An arsenic substitutional on selenium (As$_\text{Se}$) in monoclinic Cu$_2$HgSiSe$_2$Te$_2$ in #5 (1 in 8) was studied in r²SCAN+SOC (remark: doubtful: it includes the strain energy of another functional's geometry), where its substitution energy E$_{sub}$ equals 0.8 eV.

An aluminum substitutional on gallium (Al$_\text{Ga}$) (14-fold site) in tetragonal Rh$_2$NiGa$_3$ in #123 (1 in 12) was studied in r²SCAN+rVV10, where its average DOS within approximately ±0.4 eV of the Fermi level equals 0.413 states/eV per atom.